DFT-PBEsol predicts that randomly distributed substitutional Si on Cr sites in cubic trichromium silicide (space group Pm-3n, No. 223) (defect site fraction 6.2/100 overall, 8% on Cr sites, spin-polarized with FM initial guess) has a density of 6.61 g cm⁻³ and a volume change relative to the perfect crystal with the same number of lattice sites (uncertainty at least 0.5 percentage points) of 0.9 %.

rev-vdW-DF2 gives solid W(C5H4tBu)2Cl2 (molecular crystal, space group P21, hypothetical packing copied from the Mo analogue) a density of 1.908 g cm⁻³, a length of the unique-axis lattice vector of 10.434 Å and a lowest optical phonon frequency ω_opt(Γ) of 25 cm⁻¹.

DFT-PBEsol predicts that randomly distributed substitutional S on Ru sites in hexagonal ruthenium metal (space group P63/mmc, No. 194) (12.0 for every 100 atomic sites of the perfect crystal) (remark: many defects may have changed form on relaxing) has a density of 11.5 g cm⁻³ and a volume change relative to the perfect crystal with the same number of lattice sites (uncertainty at least 0.5 percentage points) of 1.4 %.

r2SCAN+rVV10 gives Hf0.5Zr0.5O2 with the monoclinic P21/c structure and dual cation substitution by Al (3.12%) and P (3.12%) (0 GPa, Hf15Zr15AlPO64 quasirandom supercell, single configuration) a density of 7.679 g cm⁻³ and an effective IR-active phonon frequency of 344 cm⁻¹.

DFT-r2SCAN predicts that amorphous Ru50Ti50 (remark: not checked against measurements; a learned potential made the glass) has a density of 8.17 g/cm³ and a rough bulk modulus of 200 GPa.

DFT-PBEsol gives randomly distributed substitutional S on Ir sites in cubic iridium (space group Fm-3m, No. 225) (12.0 for every 100 atomic sites of the perfect crystal) (remark: many defects may have changed form on relaxing; not fully relaxed) a density of 20.0 g cm⁻³ and a volume change relative to the perfect crystal with the same number of lattice sites (uncertainty at least 0.5 percentage points) of 2.0 %.

r2SCAN+rVV10 gives polar orthorhombic (Pca21) ZrO2 with Gd on 12.5% of the cation sites and compensating vacancies on 3.12% of the O sites ((001) film at +2% biaxial strain, one quasi-random Zr28Gd4O62 cell) (remark: a more distorted form of the stress-free polar phase is lower) a density of 6.037 g cm⁻³ and an effective IR-active phonon frequency of 270 cm⁻¹.

r2SCAN+rVV10 gives polar o-ZrO2 co-doped on the cation sublattice with Ge (6.25%) and Ti (6.25%) (0 GPa, Zr28Ge2Ti2O64 quasirandom supercell, single configuration) (remark: the polar phase is strongly distorted) a density of 5.860 g cm⁻³ and an effective IR-active phonon frequency of 258 cm⁻¹.